Compound & Symmetry & System & Method & Energy of substitution [eV] \\
\hline
AgAuGa2Se4 & I-4 & Sn substituting for Ga (site 1 of 2), 1 in 10 & PET-OMat-S (machine-learned potential) & 0.98 \\